DFT results

We ran our DFT code (r2SCAN) on the cation-first InAs-on-AlIn3As4 heterojunction at a strain of +0.25% (remark: positive if it keeps its carrier in the second material) and found that its valence band offset is -0.194 eV and its CB offset is -0.360 eV.
When antifluorite K2O is calculated with r2SCAN, the self-trapping energy E_ST of a hole is 0.38 eV and the STH level depth is 1.10 eV.
We ran PBE on a (10-2)-oriented Cu4K3Se4 surface (P2/m, No. 10) and found that its E_surf is 0.25 J/m^2.
We ran r2SCAN on F6NaV (R-3, No. 148) and found that its density ρ is 2.74 g/cm³, its decomposition energy ΔE_d (compound minus competing phases) is -100 meV atom⁻¹ and its crystal binding energy relative to isolated atoms is 4.41 eV/atom.
When InP–GaP alloy (15% GaP) doped with Mg to 10^19.2 cm⁻³, grown at 1000 °C, anion share 0 and a hydrogen partial pressure of 10^−1.5 bar, with a post-growth anneal at 375 °C is calculated with VASP (PBEsol with hybrid band edges), the log10 p (cm^-3) is 18.10, the log10 of the solubility limit in cm⁻³ is 19.74 and the supersaturation of the dopant is -0.101 eV.
We ran PBE on the (010) surface of CuSe2 (Pnnm) and found that its workfunction is 5.06 eV.
When As3O4I (P2/c) is calculated with r2SCAN, the computed band gap is 1.86 eV.
We ran r2SCAN+rVV10 on the (10-12) surface of CeSbH (P63/mmc) and found that its E_surf is 1.09 J/m^2.
When CdCs2O2 (I4/mmm, No. 139) is calculated with r2SCAN+rVV10, the density ρ is 4.97 g/cm³, the decomposition energy ΔE_d (compound minus competing phases) is 65 meV atom⁻¹ and the crystal binding energy relative to isolated atoms is 2.95 eV/atom.
We ran PBE-D3(BJ) on cancrinite-type SiO2 at 3 bar and 338 K and found that its framework energy relative to the quartz phase is 10.4 kJ/mol per T.
When a hydrogen interstitial defect (H_i) in defect chalcopyrite Al2CdS4 (I-4, No. 82) is calculated with r2SCAN, against HSE06's band edges, the depth of the hydrogen interstitial donor level below the conduction band edge is 1.22 eV, the acceptor level position above E_v is 2.72 eV and the min(E_T − E_V, E_C − E_T) for the deepest defect level is 1.22 eV.
When the (11-21) surface of TbRhSn (P-62m) is calculated with RPBE, the dissociative chemisorption energy of CH4 with fragments on neighbouring sites at the RPBE level is 0.33 eV.